Calculated properties

formula & symmetry & method & result \\
\hline
Sc4RhPd2 & R-3m & r²SCAN & shortest Sc–Pd bond length 2.78 Å; shortest Sc–Rh bond length 2.81 Å \\
hexagonal LaPd4Zn6 & P-6m2, hexagonal & r²SCAN & shortest Pd–Zn bond length 2.55 Å; shortest La–Pd bond length 3.25 Å \\
MgPt4 & Imma & r²SCAN & first-neighbor distance r(Pt–Pt) 2.60 Å; shortest Mg–Pt bond length 2.74 Å \\
Cs2PuI4Cl2 & C2/m & r2SCAN+U & shortest Pu–Cl bond length 2.59 Å; shortest Pu–I bond length 3.02 Å; shortest Cs–Cl bond length 3.59 Å \\
Ni9GaB8 & Cmcm & r²SCAN & first-neighbor distance r(B–B) 1.72 Å; shortest Ni–B bond length 2.06 Å; shortest Ni–Ga bond length 2.42 Å \\
hexagonal SrMg3Au2 & P6/mmm, hexagonal & r²SCAN & shortest Mg–Au bond length 2.81 Å; shortest Sr–Au bond length 3.40 Å \\
rhombohedral AlCr2VS6 & R3, rhombohedral & r²SCAN & shortest Al–S bond length 2.38 Å; shortest Cr–S bond length 2.39 Å; shortest V–S bond length 2.42 Å \\
tetragonal TlBO2 & P41, tetragonal & r²SCAN & shortest B–O bond length 1.34 Å; shortest Tl–O bond length 2.44 Å \\
monoclinic Ag2CuP4O12 & C2/c, monoclinic & r²SCAN & shortest P–O bond length 1.48 Å; shortest Cu–O bond length 1.94 Å; shortest Ag–O bond length 2.30 Å \\
monoclinic ordered La3AsTe1.5Se0.5 & C2/m, monoclinic & r2SCAN+rVV10 & shortest La–As bond length 3.01 Å; shortest La–Se bond length 3.06 Å; shortest La–Te bond length 3.26 Å \\
monoclinic Y2WMoC3 & Cm, monoclinic & r²SCAN & shortest W–C bond length 2.02 Å; shortest Mo–C bond length 2.04 Å; shortest Y–C bond length 2.43 Å \\
orthorhombic ordered Sr0.5Ca0.5Cu2 & Immm, orthorhombic & r²SCAN & first-neighbor distance r(Cu–Cu) 2.42 Å; shortest Ca–Cu bond length 3.13 Å; shortest Sr–Cu bond length 3.14 Å \\